SiF2CH3* → SiFCH3* + F* elementary reaction on Si-terminated ZrSi2 ((021) facet, axes c < a < b) / RPBE//rev-vdW-DF2 (remark: not checked against measurements) / reaction energy with each species adsorbed separately 0.08 eV
CCHCHC(C)C* dissociation into CCHCHCC* and C* on Ir(211) with 3.7 preadsorbed O atoms per nm², supercell area of 1.09 nm² / optB88-vdW//rev-vdW-DF2 (remark: not checked against measurements) / reaction energy with each species adsorbed separately 0.01 eV
Si3H8* splitting into SiH3SiH2* and SiH3* on the (112) facet of tetragonal MoSi2, Si-terminated, with 6.5 Br per nm² preadsorbed, supercell area of 1.24 nm² / RPBE//rev-vdW-DF2 (remark: not checked against measurements; the surface itself rearranges; the layer rearranges into a higher form than its reference, and a lower one may exist; the layer has a lower arrangement that the search missed) / reaction energy with each species adsorbed separately 1.37 eV
reaction Hf(CpH)* → Hf* + CpH* on Hf/N-terminated HfN(100) / r2SCAN+rVV10//rev-vdW-DF2 (remark: this method puts whole depositions too far uphill) / reaction energy with each species adsorbed separately 0.82 eV
hydroxylated monoclinic HfO2(-111) with 2.3 terminal and 2.3 bridging OH/nm², reaction O-H* + O-Sn(NMe2)3* → (O)2Sn(NMe2)2* + HNMe2 (later ligand exchange; following O-H* + Sn(NMe2)4 → O-Sn(NMe2)3* + HNMe2; the grafted Sn is bonded to two O of the surface), 1.31 nm² supercell / rev-vdW-DF2//r2SCAN+rVV10 (remark: not checked against measurements; other bonds change too) / reaction energy including product desorption 1.59 eV / energy required to desorb the gaseous product 0.98 eV
H-containing amorphous SiBCN (8 at.% H, simulated as Si28B24N54C8H10), reaction B-C + CH3OH → B-OCH3 + H-C of one molecule with one B-C bond, at one 1.42 Å bond picked for a low product, with the attacked B bonded to 1 N and 1 C, and the leaving C to 1 B and 2 Si at angles of 117° and 125° to the bond / r2SCAN+rVV10 (remark: this method missed its lab check on reaction energies; the glass is a bond-switching model; this glass's gap and easiest reactions may be those of defects; the molecule splits at another bond first; the attacked bond doesn't fully break) / Δ_rE relative to the infinitely separated molecule and glass, negative if exoergic -2.27 eV
the reaction C2* → 2 C* on Al-terminated NiAl(100) / RPBE//rev-vdW-DF2 (remark: not checked against measurements) / reaction energy with each species adsorbed separately -1.07 eV
reaction Ni(dmap)2* → Ni(CH3N(CH3)CH2C(CH3)O)(dmap)* + H* on Ni/Si-terminated NiSi(111), dmap: 1-dimethylamino-2-propoxide / r2SCAN+rVV10//rev-vdW-DF2 (remark: this method puts whole depositions too far uphill) / reaction energy with each species adsorbed separately 0.34 eV
Si(100)-(2×1), with one F on each dimer atom, etch step (*Si)2(*SiF)SiF → the surface without it + SiF2(g) (SiF2 leaving, with its neighbour's F; doped with As; As in place of a subsurface Si, two bonds from the site), 1.18 nm² cell / HSE06-D3(BJ)//r2SCAN+rVV10 (remark: not checked against measurements; a state is metallic, and so sensitive to the k-mesh; for the first to leave a perfect terrace; for very heavy doping, and the dopant's effect is uncertain by about 0.1 eV; its electronic state is in doubt) / reaction energy with the products still on the surface, before desorption 3.94 eV
Si2H6(ads) → 2 SiH3(ads) on NiSi2(111) (Si-terminated) with a preadsorbed Ni coverage of 15.6 nm⁻², supercell area of 1.15 nm² / optB88-vdW//rev-vdW-DF2 (remark: not checked against measurements; the surface itself rearranges; an adsorbate has partly split) / reaction energy with each species adsorbed separately -0.88 eV
hydroxylated hexagonal La2O3(0001), with 10.0 OH per nm², reaction OH* + phenol → OPh* + H2O (surface group's replacement), 1.20 nm² cell / RPBE//r2SCAN+rVV10 (remark: not checked against measurements; the product isn't quite the equation's) / net reaction energy including product desorption, from separated reactants to separated products -0.11 eV / energy of the adsorbed products relative to the separated reactants, before desorption -0.10 eV / energy required to desorb the gaseous product -0.01 eV
Hf2Si2O5N2 with an amorphous structure, reaction Hf-O + NH3 → Hf-NH2 + H-O of one molecule with one Hf-O bond, for a single Hf–O bond of 2.33 Å chosen as representative, the attacked Hf having 5 O and 2 N nearest neighbours and the leaving O having 1 Si and 2 Hf, at 87° and 108° to the bond / PBE0-D3(BJ) on r2SCAN+rVV10 geometries (remark: the same calculation in r2SCAN+rVV10 missed its lab check on reaction energies; a learned potential made the glass; other bonds change too; the search is unsure in glasses with a metal; the attacked bond doesn't fully break) / Δ_rE relative to the infinitely separated molecule and glass, negative if exoergic 0.79 eV
SiH2Cl2(a) → SiH2Cl(a) + Cl(a) on Si-terminated Mo3Si(110) predosed to a coverage of 5.9 I atoms/nm², supercell area of 1.35 nm² / r2SCAN+rVV10//rev-vdW-DF2 (remark: not checked against measurements; an adsorbed state may be short-lived) / reaction energy with each species adsorbed separately 1.42 eV
HfAl2O5 with an amorphous structure, reaction Al-O + HCl → Al-Cl + H-O of one molecule with one Al-O bond, attack on Al bonded to 4 O, cleaving one typical 1.68 Å bond to O that bridges 2 Al at 139° / r2SCAN on r2SCAN+rVV10 geometries (remark: the same calculation in r2SCAN+rVV10 missed its lab check on reaction energies; a learned potential made the glass; other bonds change too; the search is unsure in glasses with a metal; the molecule falls apart with no barrier; the attacked bond doesn't fully break) / Δ_rE relative to the infinitely separated molecule and glass, negative if exoergic 1.88 eV
a-Si:H (10% H, H12Si108 cell), reaction Si-H + HBr → Si-Br + H2 of one molecule with one Si-H bond, one bond (d = 1.5 Å) picked for its low-lying product, attacked Si with 1 H and 3 Si neighbours, leaving H with 1 Si neighbours / PBE0-D3(BJ) on r2SCAN+rVV10 geometries (remark: the same calculation in r2SCAN+rVV10 missed its lab check on reaction energies; a learned potential made the glass; some cells of the glass have a lower form) / E(reacted glass) + E(gas-phase by-product) − E(pristine glass) − E(gas-phase reactant) -1.07 eV
elementary step HCHO* ⟶ HCO* + H* on a Ru(0001) surface precovered with 2,4-dimethylpentadienyl (C7H11) at 1.3 nm⁻², 1.59 nm² cell, dmpd: 2,4-dimethylpentadienyl / RPBE//rev-vdW-DF2 (remark: not checked against measurements; an adsorbed state may be short-lived) / reaction energy with each species adsorbed separately -0.42 eV